DFT results

With MS-B86bl, we obtain for a (110)-oriented VPd2Zn surface (P4/mmm, #123) (7.7 Å film) a work function Φ of 4.34 eV. Calculations on a (001)-oriented ScPtAl surface (Pnma, #62) (3.8 Å film) with optPBE-vdW (remark: doubtful: it includes the strain energy of another functional's geometry) yield an E_surf of 1.58 J/m². With DFT-LDA, we obtain for the (001) surface of Pd2Au (C2/c) (6.9 Å film) a work function Φ of 5.85 eV. Calculations on a (001)-oriented ScRu4Sn6 surface (I-42m, #121) (4.9 Å film) with DFT (r2SCAN) (remark: doubtful) yield a DOS near EF (about ±0.2 eV) of 0.914 states/eV per atom. Calculations on a neutral vacant Hf site (Va_Hf) (3-fold site) in Hf4SiC2 (P21/m, #11) (28-atom cell, from the pure elements) with hybrid DFT (HSE06) (remark: doubtful: it includes the strain energy of another functional's geometry) yield a defect formation enthalpy ΔHf of 5.14 eV. With DFT (PBEsol), we obtain for the (11-20) surface of MgCo4Ga3 (R-3m) (6.1 Å film) a magnetization M of 0.22 Bohr magnetons per atom. With PET-OMat-S (machine-learned potential), we obtain for FeCoPt6Cu8 (P-1) an arithmetic mean of the Voigt and Reuss shear moduli of 69.54 GPa, an aggregate Young's modulus Y (VRH) of 184.8 GPa, a highest Γ-point phonon frequency of the simulation cell of 243.0 1/cm, an enthalpy of mixing ΔH_mix from the C2/m end members CoPt3Cu4 and FePt3Cu4 of -4.016 meV/atom, a Poisson's ratio from the Hill-averaged bulk and shear moduli of 0.329 and a longitudinal acoustic velocity (polycrystalline average) of 4.438 km/s. With hybrid DFT (HSE06), we obtain for a (110)-oriented Ti5WCo4 surface (P4/mmm, #123) (8.5 Å film) (remark: doubtful: it includes the strain energy of another functional's geometry) an E_surf of 2.09 J/m². With DFT (PBEsol), we obtain for a neutral Cs self-interstitial (Cs_i) in Cs2SeCl6 (cesium hexachloroselenate) (Fm-3m, #225) (36-atom cell) a net magnetic moment of the simulation cell (spin only) of 1 Bohr magnetons and a maximum spin magnetic moment on a single atom of 0.392 Bohr magnetons. With DFT (r2SCAN), we obtain for W-site Cd (Cd_W) in WPt2 (Immm, #71) (1 in 9) a DOS near EF (about ±0.4 eV) of 0.513 states/eV per atom. Calculations on N-site C (C_N) in Ga5NPAs3 (Imm2, #44) (1 in 5) with DFT (r2SCAN) yield a calculated largest gap near EF of 0.526 eV and a calculated ε(lowest unoccupied) − ε(highest occupied) of 0.000 eV. With PET-OMAD-S (machine-learned potential), we obtain for a (100)-oriented CuAsSe2 surface (Pna21, #33) (11.4 Å film) an E_surf of 0.08 J/m². Calculations on the (010) surface of InGaPSb (Cm) (8.5 Å film) with PBEsol+D3 yield a conduction band minimum below the vacuum level of 3.81 eV. Calculations on Sc4GeO8 (C2/m, #12) with DFT (r2SCAN) yield a calculated largest gap near EF of 3.999 eV and a calculated ε(lowest unoccupied) − ε(highest occupied) of 3.999 eV. Calculations on a neutral Ni self-interstitial (Ni_i) in Pd3NiSe4 (P42/m, #84) (32-atom cell, from the pure elements) with SevenNet-l3i5 (machine-learned potential) yield a defect formation enthalpy ΔHf of 0.66 eV. With hybrid DFT (HSE06), we obtain for a (101) film of EuAgSeF (about 11 Å thick, with S for the outermost Se) (remark: doubtful) a calculated E_gap of 1.18 eV. With HSE06+D3(BJ), we obtain for Ge substituting for Se (site 1 of 4) in 6R-TaSe2 (R3m) (1 in 16) (remark: doubtful: the cells may differ in a second way, such as a distortion that only some of them made, so their differences needn't come from the stated change) a substitutional energy of 2.25 eV. Calculations on a (100)-oriented Ga3NP2 surface (I-4m2, #119) (7.3 Å film) with HSEsol yield a calculated minimum direct band gap of 1.307 eV. Calculations on B-site Li (Li_B) in chalcopyrite CuBS2 (1 in 10) with DFT (r2SCAN) yield a unit cell dimension a of 4.999 Å, a cell length c of 9.249 Å, a mean distance between the dopant and its 4 nearest neighbours of 2.230 Å and a lattice volume change on a per-atom basis of 2.765 %. With r²SCAN+D3(BJ)-ATM, we obtain for O-site P (P_O) (site 3 of 3) in Ba3La4O9 (R3, #146) (1 in 18) (remark: doubtful: it includes the strain energy of another functional's geometry) a substitutional energy of 5.17 eV. Calculations on Ga6N3P2As (Pm) with HSE03 yield a DOS near EF (about ±0.4 eV) of 0.019 states/eV per atom. With r²SCAN+D3(BJ)+SOC, we obtain for Sr-site Ca (Ca_Sr) (14-fold site) in Sr10Si10O (C2/m, #12) (1 in 20) a DOS near EF (about ±0.4 eV) of 0.283 states/eV per atom. Calculations on BaGaSnSb3 (P21/m, #11) with DFT (PBEsol) yield a heat of formation of -0.34 eV per atom. With DFT (r2SCAN), we obtain for a (11-20)-oriented Pb3CdSnS5 surface (R3m, #160) (4.1 Å film) a conduction band minimum below the vacuum level of 2.97 eV.